Simulation summary

dissociative electron attachment to gas-phase IrH3 yielding IrH2⁻ + H; CCSD(T)//ωB97X-D3(BJ) (remark: not checked against measurements; a ground state's spin is unsure); minimum energy thermochemically required for the reaction at 0 K 2.15 eV
P21/c ZrO2 co-doped with 6.25% Y and 3.12% Ce on the cation sublattice, charge-compensated by vacancies on 1.56% of O sites, unstressed, disorder represented by a single Zr29Y2CeO63 quasirandom cell; r2SCAN meta-GGA; smallest pseudocubic lattice constant 5.182 angstrom; pseudocubic lattice parameter b_pc, with a_pc ≤ b_pc ≤ c_pc 5.243 angstrom; largest pseudocubic lattice parameter 5.347 angstrom
the gas-phase dissociative ionization e⁻ + Zn(NHMe) → Zn⁺ + NHMe + 2 e⁻; r2SCAN-D4//ωB97X-D3(BJ) (remark: not checked against measurements); minimum energy thermochemically required for the reaction at 0 K 10.15 eV
amorphous In-Ga-Zn-O (In:Ga:Zn = 2:2:1), In atom (bonded to 6 O; 3.92 Å from the defect) at interstitial H (charge -1; as H on metal; nearest metals Zn at 1.9 Å, In at 1.9 Å, In at 2.1 Å, In at 3.2 Å and In at 3.3 Å); LAK on r2SCAN geometries (remark: such values missed their lab check, which had only other elements; a learned potential made the glass; usually not the lowest form at this charge); C_Q(¹¹⁵In) -218 MHz
one Ru atom on substrate-free monolayer 1H-MoSe2 with an isolated O_Se point defect in the top Se sublayer; rev-vdW-DF2 on r2SCAN+rVV10 geometries (remark: not checked against measurements; a trap on the path costs more to leave; from below, a trap on the path costs more to leave; assumes that the spin changes freely); penetration barrier from above, relative to the landing site 0.67 eV; through-layer migration barrier for an atom landing on the lower face, relative to its landing site 0.86 eV
the reaction CH3N(CH3)CHC(CH2)O* → CH3N(CH2)CHC(CH2)O* + H* on Ni-terminated δ-Ni2Si(100) (axes b < a < c); RPBE//rev-vdW-DF2; intrinsic activation energy of the surface step, from the adsorbed reactant 1.12 eV
aqueous conversion of [CdCl2(OH)(H2O)2]⁻ (trigonal bipyramidal, singlet) to [CdCl2(OH)(H2O)]⁻ (tetrahedral, singlet), water gained or lost referenced to the liquid; r2SCAN-D4/SMD//B3LYP-D4 with no outer waters (remark: not checked against measurements); standard Gibbs energy difference (products − reactants) at 25 °C 0.8 kJ mol⁻¹
amorphous InGaZnO4, reaction In-O + H2O → In-OH + H-O of one molecule with one In-O bond, at one 2.19 Å bond picked as typical, with the attacked In bonded to 6 O, and the leaving O to 4 In at angles of 108°, 112° and 139° to the bond; transition-state theory on r2SCAN+rVV10 (remark: not checked against measurements; a learned potential made the glass; other bonds change too; the search is unsure in glasses with a metal; includes the molecule's move from another atom, where it may react more easily; the attacked bond doesn't fully break; no tunnelling or back reaction); intrinsic rate constant at 400 °C with the molecule in place at the bond (log10 of the value in s⁻¹) 6.5; intrinsic rate constant at 900 °C with the molecule in place at the bond (log10 of the value in s⁻¹) 9.4
gas-phase dissociation LaCl2(OMe) → LaCl(OMe) + Cl; PBE0-D3(BJ)//ωB97X-D3(BJ) (remark: not checked against measurements); BDE(0 K) 5.23 eV
GaAs (gallium arsenide) in F-43m, V_As defect at the 30° Shockley partial with As core, Burgers vector 1/6⟨112⟩, line along ⟨110⟩, glide plane (111), core structure: glide set, with its core atoms paired along the line, one defect per 16.0 Å of line; HSE06 on r2SCAN geometries (remark: not checked against measurements); ground-state charge of the core-segregated defect with E_F at the middle of the band gap -1 e; stable q (bulk site, E_F − E_V = E_g/2) 1 e; charge transition level ε(+3/+1) in the bulk, relative to the VBM 0.08 eV; charge transition level ε(+1/-1) in the bulk, relative to the VBM 0.80 eV; charge transition level ε(-1/-3) in the bulk, relative to the VBM 1.13 eV
(111) CaF2, ligand transfer F* + AlCl(CH3)2 → Cl* + AlF(CH3)2, which hands Cl to a top Ca atom (originally bonded to 7 F), surface unit cell of 1.52 nm²; transition-state theory on ωB97M-V//r2SCAN+rVV10 (remark: r2SCAN+rVV10 missed its lab check on barriers; a higher saddle may lie on the way; a lower path may exist; the products lie above the transition state); log10 of the surface reaction rate constant in s⁻¹ at 150 °C, from the adsorbed state 1.8; log10 of the surface reaction rate constant in s⁻¹ at 250 °C, from the adsorbed state 3.9; log10 of the surface reaction rate constant in s⁻¹ at 350 °C, from the adsorbed state 5.3
monoclinic HfO2(010) slab contacted on both sides by TiN(001), with a surplus of 3.7 O atoms nm⁻², O atom (bonded to 1 Al at 1.84 Å and 2 Hf at 2.04 to 2.22 Å; bonded to the added Al; 2.0 Å into the monoclinic HfO2(010) from the electrode's outer plane) at Al on Ti's site (in the electrode's outer plane) in a stack; r2SCAN meta-GGA (remark: one small model of the interface); q_Bader(O) in the ground state -1.47 e; electron gain on the core-hole atom in bands within about 1 eV of the Fermi level 0.00
aqueous [Cd(OH)2(H2O)3], distorted square pyramidal, singlet; B3LYP-D4/C-PCM with no outer waters; Cd–O_OH distance 2.116 angstrom; minimum Cd–O(H2O) bond distance 2.443 angstrom; longest Cd–water bond distance 2.519 angstrom
antipolar orthorhombic (Pbca) Hf0.5Zr0.5O2, clamped to the polar phase's (111) plane at -3% biaxial strain, in its own lowest orientation, one quasi-random Hf16Zr16O64 cell; r2SCAN+rVV10 (remark: not checked against measurements); total energy relative to the ferroelectric orthorhombic (Pca2_1) film -26.4 meV per formula unit
NbRuP in Pnma, r2SCAN structure, axes b < a < c; HSE06 + Boltzmann transport with a constant relaxation time (remark: the same calculation in r2SCAN missed its lab check on Hall coefficients for a constant mean free path; so anisotropic that a polycrystal's value can lie far from the mean); ordinary Hall coefficient for B ∥ a and ω_cτ ≪ 1 at 295 K (R_H < 0 for electrons) -1.37 ×10⁻¹⁰ m³/C; initial slope dρ_H/dB of the ordinary Hall resistivity for B ∥ b at 295 K (negative if electron-like) -8.20 ×10⁻¹⁰ m³/C; ordinary weak-field Hall coefficient at 295 K with the field along the c axis (negative for electron-like carriers) -12.7 ×10⁻¹⁰ m³/C; orientation-averaged normal Hall coefficient at 295 K (low field, negative for n-type conduction) -7.43 ×10⁻¹⁰ m³/C
CH3* on Hf/N-terminated HfN(100), 1.03 nm² surface supercell; rev-vdW-DF2 (remark: the surface itself rearranges; at best metastable in rev-vdW-DF2; a forced packing, past saturation; the program warned about an electronic state); work function at a coverage of 13.6 per nm² 4.19 eV; average net Bader charge on each adsorbate at 13.6 nm^-2 -0.39 e
amorphous SiO2 with 4.1 Si-CH3 per nm², etch step (*O)3Si(CH3) + HF(g) + H2O(g) → (*O)2SiF(CH3) + *OH + H2O(g) (HF breaking the Si-O back bond, with H2O as the proton's relay), at the Si that starts bonded to O at 1.61, O at 1.64, O at 1.66 and C at 1.84 Å, whose 1.66 Å bond breaks, 1.45 nm² cell; transition-state theory on rev-vdW-DF2//r2SCAN+rVV10 (remark: r2SCAN+rVV10 missed its lab check on barriers; may include the release of crowding strain; one patch of a glass that a learned potential made; one site of one small amorphous model); log10 k (k in s⁻¹, reaction from the adsorbed state, 25 °C) -4.8; log10 k (k in s⁻¹, reaction from the adsorbed state, 250 °C) 1.6; log10 k (k in s⁻¹, reaction from the adsorbed state, 600 °C) 5.0
polar orthorhombic (Pca21) ZrO2 with Ge on 6.25% of the cation sites, (111) film at -1% biaxial strain, one quasi-random Zr30Ge2O64 cell, uniform polarization reversal with the polar and spacer layers swapping roles; DFT-LDA (remark: not checked against measurements); barrier height for polarization switching 14.9 meV per formula unit; energy of the switched state referenced to the as-built state, dopants staying on the same sites 0.0 meV per formula unit; P_sp (half the switching charge along c) 50.2 μC/cm2
gas-phase reaction Si2H6 + NH3 → SiH2(SiH3)(NH2) + H2; CCSD(T)//PBE0-D3(BJ) (remark: not checked against measurements; the barrier from the reactants' complex may be much higher); ΔH^‡ at 298 K for one step, referenced to isolated reactants 170.7 kJ mol⁻¹
reaction 3 Ir(acac)(CO)2(g) + 5 SiH3CH3(g) → Ir3Si5(s) + 3 CH3C(O)CHCCH2(g) + C2H4(g) + 9 CO(g) + 29/2 H2(g), acac: acetylacetonate; rev-vdW-DF2 (remark: this method missed its lab check, putting depositions too far uphill); ΔE_elec of reaction 12.70 eV; reaction Gibbs energy at 200 °C with all gaseous species at partial pressures of 1 bar -1.88 eV; reaction Gibbs energy at 300 °C with all gaseous species at partial pressures of 1 bar -4.41 eV; reaction Gibbs energy at 400 °C with all gaseous species at partial pressures of 1 bar -6.97 eV
bare Pt(111), reaction Hf(OtBu)4 → Hf(OtBu)3* + OtBu* (Hf(OtBu)4 = tetrakis(tert-butoxo)hafnium), 1.67 nm² cell; r2SCAN+rVV10 (remark: not checked against measurements; its electronic state is in doubt); energy of the adsorbed products relative to the separated reactants -2.73 eV
surface reaction AlH3I(ads) + TiI3(ads) → TiHI3(ads) + AlH2I(ads) on Al-terminated Al3Ti(110); harmonic transition-state theory on r2SCAN+rVV10//rev-vdW-DF2 (remark: the same calculation in rev-vdW-DF2 missed its lab check on barriers; may include the slab's own magnetism); base-10 logarithm of the per-site forward rate constant in s⁻¹ at 200 °C and unit coverages 10.0; base-10 logarithm of the per-site forward rate constant in s⁻¹ at 300 °C and unit coverages 10.5; base-10 logarithm of the per-site forward rate constant in s⁻¹ at 400 °C and unit coverages 10.8; common logarithm of the rate constant of the back reaction in s⁻¹ per site, at 300 °C and unit coverages 8.7
regular As-As bond near the Al2O3/As-terminated GaAs(001) interface, 1.0 Å into the GaAs from interface 1, the upper As-terminated (001) face of GaAs against Al2O3, total charge 0, reaction: As-As + H2 → As-H + H-As; HSE06 + transition-state theory with a kT/h prefactor (remark: one path at one site in one model; not checked against measurements); base-10 logarithm of the zero-point-corrected forward rate in s⁻¹ at 125 °C -5.4; base-10 logarithm of the zero-point-corrected forward rate in s⁻¹ at 400 °C 2.3; log10 k_−1 (k_−1 in s⁻¹, reverse step, ZPE-corrected) at 125 °C 0.5; log10 k_−1 (k_−1 in s⁻¹, reverse step, ZPE-corrected) at 400 °C 5.8
wurtzite AlN with Sc on 8.33% of the cation sites, (0001) film at -1% biaxial strain, one quasi-random Al44Sc4N48 cell, uniform polarization reversal through the layered hexagonal structure; r2SCAN+rVV10; P_sp (half the switching charge along c) 134.5 μC/cm2; mean anion displacement relative to the cations 1.196 angstrom; effective charge of an anion over its travel -2.95 e
loss of F⁻ from C2F5 on gas-phase electron attachment to leave neutral C2F4, parent molecule: pentafluoroethyl radical; ωB97M-V//ωB97X-D3(BJ) (remark: not checked against measurements); minimum energy thermochemically required for the reaction at 0 K -0.22 eV
the Al-terminated θ-CuAl2(110) / about 10 Å of melt-quenched TiN / Al-terminated θ-CuAl2(110) junction, the lowest in energy of 3 small samples, listed from the bottom up, close-packed rows parallel; RPBE (remark: the same calculation in r2SCAN missed its lab check; a learned potential made the glass); rigid-separation work at the weakest cleavage plane 1.71 J m⁻²; relaxed work of separation at the weakest rigid cut 1.24 J m⁻²; rigid work of separation (between the lower CuAl2 and the TiN) 1.71 J/m²; rigid work of separation (between the TiN and the upper CuAl2) 1.99 J/m²
Cl-passivated Si(100)-2×1 with each dimer atom bonded to one Cl, reaction SiH3Cl → SiH3* + Cl* (opening one of the surface's Si-Si bonds), 1.18 nm² periodic slab, gas held at 10 Pa; transition-state theory on r2SCAN+rVV10 (remark: this method missed its lab check on sticking probabilities; with estimated vibrations); log10 of the frequency factor for reaction of the adsorbed molecule in s⁻¹ at 250 °C 11.1; log10 k_fwd (k_fwd in s⁻¹, adsorbed reactant) at 250 °C -17.0
second intermediate in the aqueous cleavage of the Si-O bond of Si(OH)F2-OH by H3PO4, 3 further explicit waters, etchant at 1 mol/L, associative path; at this point: adduct; B3LYP-D4/C-PCM; Si–O distance to the leaving group 1.641 angstrom
thermal ALD of Rh on Rh(111) from Rh(MeCp)(chd), then chd, doses: 10 Pa for 2 s then 100 Pa for 10 s, with 5 s purges, chd: 1,3-cyclohexadiene; a mean-field microkinetic model on r2SCAN+rVV10//rev-vdW-DF2 (worse than guessing on published processes) (remark: this model missed its lab check; the model has no sink for the precursor's carbon, so any that stays limits growth; the slab's lower magnetic state isn't used; no growth of Rh, with solid C favoured; that may be false, as this functional puts deposition too far uphill); net areal density of Rh atoms added per cycle at 200 °C 0.00 atoms/nm²; net areal density of Rh atoms added per cycle at 300 °C 0.00 atoms/nm²; net areal density of Rh atoms added per cycle at 400 °C 0.00 atoms/nm²
amorphous Ga-Zn oxide (Ga:Zn = 1:5), O atom (bonded to 4 Zn at 1.93 to 2.05 Å) (the lower in coupling of 2 such), defect-free, quenched sample 2; LAK on r2SCAN geometries (remark: such values missed their lab check; a learned potential made the glass); C_Q(¹⁷O) -2.61 MHz
gas-phase dissociative electron attachment e⁻ + HfMeF3 → HfMeF2 + F⁻; ωB97M-V//ωB97X-D3(BJ) (remark: not checked against measurements); minimum energy thermochemically required for the reaction at 0 K 3.79 eV
gas-phase dissociative ionization e⁻ + SiH3(CH2SiMe3) → SiH3 + CH2SiMe3⁺ (rearranged) + 2 e⁻; PBE0-D3(BJ)//ωB97X-D3(BJ) (remark: not checked against measurements); minimum energy thermochemically required for the reaction at 0 K 10.02 eV